Simulation summary

* amorphous HfO2 with 6.7 OH per nm², H2O adsorbed on a full inhibitor layer of HCOOH (bound by HCOOH + OH* → CHO2* + H2O; 6.7 per nm²), 1.19 nm² cell: transition-state theory on HSE06-D3(BJ)//r2SCAN+rVV10 (remark: r2SCAN+rVV10 missed its lab check on layers' densities and losses; one patch of a glass that a learned potential made) Arrhenius activation energy of molecular desorption at 250 °C 0.52 eV, log10 of the rate coefficient for molecular desorption in s⁻¹ at 150 °C 10.3, log10 of the rate coefficient for molecular desorption in s⁻¹ at 250 °C 11.5, log10 of the rate coefficient for molecular desorption in s⁻¹ at 350 °C 12.3, log10 of the rate coefficient for molecular desorption in s⁻¹ at 450 °C 12.9
* W(110)-(2×1)-O (0.5 ML, threefold hollow sites), tricarbonyl(trimethylenemethane)ruthenium adsorbed, A = 1.13 nm², P = 10 Pa: transition-state theory on r2SCAN+rVV10 (remark: not checked against measurements; a bond of the adsorbed molecule is much longer than in the gas; a lower, reacted state exists) log10 θeq of the intact molecule at 250 °C, neglecting reactions -4.5
* (101) face of α-cristobalite (SiO2) bearing 4.9 single silanol groups per square nanometer, reaction Ru(tmm)(CO)3 → Ru(tmm)(CO)2* + CO (Ru(tmm)(CO)3 = tricarbonyl(trimethylenemethane)ruthenium) at a full inhibitor layer of (dimethylamino)trimethylsilane (bound by SiMe3(NMe2) + H* → SiC3H9* + C2H7N; 2.5 per nm²), less one molecule per cell,, A = 1.63 nm², P = 10 Pa: transition-state theory on optB88-vdW//r2SCAN+rVV10 (remark: not checked against measurements; with estimated vibrations) log10 of the first-order rate constant for reaction of the adsorbed species, in s⁻¹, at 250 °C -3.5
* bare Cu(111), reaction RuO4 → RuO3* + O* at a full inhibitor layer of 1-octanethiol (bound by OctSH → C8H17S* + ½ H2; 6.1 per nm²), 1.48 nm² cell: optB88-vdW//r2SCAN+rVV10 (remark: not checked against measurements) reaction energy with the products still adsorbed, referenced to the separated reactants -0.26 eV
* Ru(0001) at full monolayer H* coverage on fcc sites, tetrakis(dimethylamido)hafnium adsorbed, lateral cell area: 1.01 nm²: r2SCAN+rVV10 (remark: not checked against measurements) ΔE_ads for the molecularly adsorbed state (negative = stable) -1.17 eV
* amorphous Al2O3 with 7.2×10¹⁴ OH/cm², reaction [C8H11O2Si]* + Mo(CO)6 → [C8H11O2Si]Mo(CO)5* + CO at a full inhibitor layer of trimethoxy(phenyl)silane (bound by SiPh(OMe)3 + H* → SiC8H11O2* + CH4O; 1.8 per nm²), less one molecule per cell,, lateral cell area: 1.11 nm²: r2SCAN+rVV10 (remark: not checked against measurements; one patch of a glass that a learned potential made; the slab has a lower form) energy of the transition state with respect to the separated reactants 0.62 eV, activation barrier from the adsorbed state 1.41 eV, reaction energy with the products still adsorbed, referenced to the separated reactants 0.05 eV, reaction energy to the fully separated products, referenced to the separated reactants 0.25 eV
* clean TiN(100), H2 adsorbed on a full inhibitor layer of butyltrihydroxysilane (bound by Si(nBu)(OH)3 → SiC4H11O3* + ½ H2; 5.6 per nm²), lateral cell area: 1.78 nm²: transition-state theory on optB88-vdW//r2SCAN+rVV10 (remark: r2SCAN+rVV10 missed its lab check on layers' densities and losses) log10 of the rate coefficient for molecular desorption in s⁻¹ at 150 °C 11.8, log10 of the rate coefficient for molecular desorption in s⁻¹ at 250 °C 11.7, log10 of the rate coefficient for molecular desorption in s⁻¹ at 350 °C 11.7, log10 of the rate coefficient for molecular desorption in s⁻¹ at 450 °C 11.6